Calculations on C on Al's site next to Ga on Al's site in alpha-Al2O3 (R-3c) (charge +3, spin 1, about C1 symmetry, nucleus: O with 4 Al at 1.89 to 2.05 Å, 4.49 Å from the atom with the most spin) with PBEsol on HSE06 geometries yield an isotropic ¹⁷O HFCC of -11.1 MHz, an A_dip(¹⁷O) (A∥ = A_iso + 2A_dip) of -19.6 MHz, an eQV_zz/h at the ¹⁷O nucleus of -2.23 MHz and a site spin magnetisation (Voronoi-cell integration) of 0.243 electrons.
With DD-PBE0 on HSE06 geometries, we obtain for the Ba_Hf–C_O pair in baddeleyite-type hafnium dioxide (charge +1, spin 1/2, on the O site with 3 Hf at a mean 2.08 Å, about C1 symmetry, nucleus: O with 4 Hf at 2.09 to 2.25 Å, 2.62 Å from the atom with the most spin) (remark: this charge is never the stable one) an isotropic ¹⁷O HFCC of -12.3 MHz, an A_dip(¹⁷O) (A∥ = A_iso + 2A_dip) of -3.09 MHz, an eQV_zz/h at the ¹⁷O nucleus of -1.06 MHz and a site spin magnetisation (Voronoi-cell integration) of 0.022 electrons.
Calculations on the Ti_Zr–V_O pair in m-zirconium oxide (charge 0, spin 1, on the O site with 3 Zr at a mean 2.09 Å, about C1 symmetry, nucleus: O with 3 Zr at 2.06 to 2.12 Å, 3.67 Å from the atom with the most spin) with HSE06 hybrid DFT yield an isotropic ¹⁷O HFCC of -3.10 MHz, an A_dip(¹⁷O) (A∥ = A_iso + 2A_dip) of -1.22 MHz, an eQV_zz/h at the ¹⁷O nucleus of 0.73 MHz, a quadrupole asymmetry parameter of 0.63, a site spin magnetisation (Voronoi-cell integration) of 0.033 electrons and a s contribution to the site's PAW-sphere spin magnetisation of 0.001 electrons.
Calculations on Al on Hf's site next to F on O's site in HfZrO4 (Pc) (polar orthorhombic phase, Hf and Zr in alternate (001) planes, charge +1, spin 1/2, on the O site with 2 Hf and 1 Zr at a mean 2.11 Å, about C1 symmetry, nucleus: O with 1 Al at 1.96 Å, 1 Zr at 2.43 Å and 1 Hf at 2.46 Å, with the most spin) with DD-PBE0 on HSE06 geometries (remark: a lower, rearranged state exists) yield an isotropic ¹⁷O HFCC of -50.0 MHz, an A_dip(¹⁷O) (A∥ = A_iso + 2A_dip) of -128 MHz, an eQV_zz/h at the ¹⁷O nucleus of -14.0 MHz and a site spin magnetisation (Voronoi-cell integration) of 0.866 electrons.
With PBEsol on HSE06 geometries, we obtain for the Ge_Si–S_O pair in quartz (silicon dioxide) (P3_221, #154) (charge +1, spin 1/2, about C1 symmetry, nucleus: O with 1 Si at 1.63 Å and 1 Ge at 1.72 Å, 3.0 Å from the atom with the most spin) an isotropic ¹⁷O HFCC of -3.95 MHz, an A_dip(¹⁷O) (A∥ = A_iso + 2A_dip) of -7.01 MHz, an eQV_zz/h at the ¹⁷O nucleus of -6.14 MHz and a site spin magnetisation (Voronoi-cell integration) of 0.042 electrons.
With PBEsol on HSE06 geometries, we obtain for the Y_Hf–Y_Hf pair in zircon-type hafnium orthosilicate (charge 0, spin 1, about C2h symmetry, nucleus: O with 1 Si at 1.60 Å and 2 Hf at 2.13 to 2.29 Å, 2.67 Å from the atom with the most spin, mean of 4 alike) an isotropic ¹⁷O HFCC of -0.74 MHz, an A_dip(¹⁷O) (A∥ = A_iso + 2A_dip) of -4.61 MHz and a site spin magnetisation (Voronoi-cell integration) of 0.057 electrons.
Calculations on the Ga_Mg–Li_Mg pair in rocksalt magnesia (charge +1, spin 1/2, about Cs symmetry, nucleus: O with 5 Mg at 2.06 to 2.10 Å and 1 Li at 2.10 Å, 2.98 Å from the atom with the most spin, mean of 2 alike) with DD-PBE0 on HSE06 geometries (remark: HSE06, which gave the structure, may spread the hole too far) yield an isotropic ¹⁷O HFCC of -4.85 MHz, an A_dip(¹⁷O) (A∥ = A_iso + 2A_dip) of -6.92 MHz, an eQV_zz/h at the ¹⁷O nucleus of -0.83 MHz and a site spin magnetisation (Voronoi-cell integration) of 0.039 electrons.
Calculations on In on Ga's site next to a vacancy of O in β-Ga2O3 (C2/m) (charge +1, spin 1/2, on the Ga site with 4 O at a mean 1.84 Å and the O site with 3 Ga at a mean 1.91 Å, about Cs symmetry, nucleus: O with 3 Ga at 1.84 to 1.97 Å, 3.05 Å from the atom with the most spin, mean of 2 alike) with PBEsol on HSE06 geometries (remark: this charge is never the stable one) yield an isotropic ¹⁷O HFCC of -17.9 MHz, an A_dip(¹⁷O) (A∥ = A_iso + 2A_dip) of -3.68 MHz, an eQV_zz/h at the ¹⁷O nucleus of 4.02 MHz and a site spin magnetisation (Voronoi-cell integration) of 0.032 electrons.